With hybrid DFT (HSE06), we obtain for NaN3 in R-3m (started as R3m) a calculated minimum vertical band gap of 5.895 eV and an energy difference ΔE with respect to the R-3m phase of -0.18 meV/atom.

Calculations on ordered InTe<sub>0.25</sub>Se<sub>0.5</sub>S<sub>0.25</sub> in Cm with r²SCAN+D3(BJ) yield a calculated minimum vertical band gap of 0.853 eV.

In the lab, unstrained In2Ge2O7 (C2/m) shows a band gap of 4.43 eV. With hybrid DFT (HSE06), we obtain for thortveitite-type indium germanate (+1% isotropic strain within the (001) plane) a calculated minimum vertical band gap of 3.799 eV.

Calculations on B<sub>2</sub>NP in P-4m2 (external pressure of 6 GPa) with hybrid DFT (HSE06) yield a calculated minimum vertical band gap of 1.384 eV.

In experiments on unstrained GeO2 (rutile, P42/mnm), the band gap is 4.68 eV. Calculations on α-PbO2-type GeO2 in Pbcn (+5.4% shear strain between [001] and [010]) with DD-r²SCANH yield a calculated minimum vertical band gap of 5.296 eV.

Calculations on ordered Cd<sub>0.5</sub>Hg<sub>0.5</sub>S in R3m (in the CdHgSe<sub>2</sub> lattice) with hybrid DFT (HSE06) yield a calculated minimum vertical band gap of 0.835 eV.

Calculations on CaAl<sub>2</sub>Te<sub>4</sub> (calcium aluminum telluride) in P4/nbm (-0.5% isotropic strain within the (001) plane) with ωB97X yield a calculated minimum vertical band gap of 6.253 eV.

With PBE0-1/3, we obtain for CaGe<sub>4</sub>O<sub>9</sub> in C2 (+1% (010) biaxial strain, out-of-plane dimension fixed) a calculated minimum vertical band gap of 6.627 eV.